| Formula | Symmetry | Theory | Remark | ω_max(Γ) [cm⁻¹] |
|---|---|---|---|---|
| tetragonal Co4ZnAl5 | #123 | MACE-MPA-0 (machine-learned potential) | without LO-TO splitting | 361 |
| Hf4TaN4 | I4/m | MACE-MPA-0 (machine-learned potential) | without LO-TO splitting | 490 |
| LaAu2ZnGa2 | P-3m1 | PBEsol | without LO-TO splitting | 191 |
| monoclinic WSi3C4 | #8 | PET-OMAD-S (machine-learned potential) | without LO-TO splitting | 790 |
| rhombohedral Ta2Mo5 | #166 | PBEsol | without LO-TO splitting | 244 |
| orthorhombic NbW2Mo4 | #69 | PET-OMat-S (machine-learned potential) | without LO-TO splitting | 246 |
| Fe5Pt3PdNi | P4mm | PBEsol | without LO-TO splitting | 278 |
| tetragonal CaFeIrP2 | #119 | PBEsol | without LO-TO splitting | 421 |
| tetragonal SrMg3La2 | #123 | MACE-MPA-0 (machine-learned potential) | without LO-TO splitting | 194 |
| monoclinic K4ThO4 | #12 | SevenNet-0 (machine-learned potential) | without LO-TO splitting | 462 |
| monoclinic CsKO | #12 | PBEsol | without LO-TO splitting | 300 |
| trigonal RbSnInCl6 | #149 | PBEsol | without LO-TO splitting | 256 |
| tetragonal HfNb2Ga2 | #127 | PET-OMAD-S (machine-learned potential) | without LO-TO splitting | 287 |
| Sr2Zn3 | Cmce | PBEsol | without LO-TO splitting | 168 |
| CrRh | Cmmm | MACE-MPA-0 (machine-learned potential) | without LO-TO splitting | 251 |
| Ta5Nb2Co6 | R-3m | MACE-MPA-0 (machine-learned potential) | without LO-TO splitting | 266 |